Calculated properties

compound & system & theory & remark & result \\
\hline
the gas-phase reaction MoOCl4 + Si(OOH)(OSiH3)3 → MoO(OOSi(OSiH3)3)Cl3 + HCl & second reactant: a molecular model of a hydroperoxide; surface modeled: silica & ωB97X-D3(BJ) & the new group bends back onto the metal, which a surface may not allow & Mo-O distance (new bond in the first product) 1.87 Å; Mo-O Mayer bond order (new bond in the first product) 1.05; Hirshfeld charge on the Mo in the first product 0.83 e \\
the intermediate in the aqueous cleavage of the Mo-O bond of MoO2(OH)-OMoO2OH (a cluster model of MoO3) by F⁻ & 3 further explicit waters, etchant at 1 mol/L, a path on which the metal first binds the new group; at this point: with the bond whole and a new group other than water on the metal & B3LYP-D4/C-PCM & - & Mo-O distance (bond to the leaving group) 1.894 Å; Mo-F distance (new bond) 1.915 Å; angle between the new bond and the bond to the leaving group 88 degrees \\
gaseous MoO2Br2 & name: dibromodioxomolybdenum & ωB97X-D3(BJ) & - & Mo-O distance (center to ligand) 1.656 Å; Mo-Br distance (center to ligand) 2.385 Å; Br-Mo-Br angle 111 degrees; smallest Br-Mo-O angle 109 degrees; largest Br-Mo-O angle 110 degrees; O-Mo-O angle 107 degrees \\
intermediate of the gas-phase reaction MoOCl4 + Si(OSiH3)3 → MoCl4 + Si(O)(OSiH3)3 & doublet, with both the old and the new bonds; second reactant: a molecular model of an E′ centre, which is a threefold Si with an unpaired electron; surface modeled: silica & ωB97X-D3(BJ) & - & Mo-O distance (bond that the reaction breaks) 1.76 Å; Mo-O Mayer bond order (bond that the reaction breaks) 1.16; Si-O distance (bond that the reaction forms) 1.70 Å; Si-O Mayer bond order (bond that the reaction forms) 0.88 \\
third intermediate in the aqueous cleavage of the Mo-O bond of MoO2(OH)-OMoO2OH (a cluster model of MoO3) by acetic acid & 3 further explicit waters, etchant at 1 mol/L, a path on which the metal first binds the new group; at this point: with the bond whole and a new group other than water on the metal & B3LYP-D4/C-PCM & - & Mo-O distance (bond to the leaving group) 2.424 Å \\
gaseous Mo(O)HBr3 & - & PBE0-D3(BJ) & - & Mo-O distance (centre to ligand) 1.641 Å; Mo-H distance (centre to ligand) 1.660 Å; Mo-Br distance (centre to ligand) 2.418 Å; intrinsic atomic orbital charge on the central Mo 1.22 e; Bader charge on the central Mo 2.06 e \\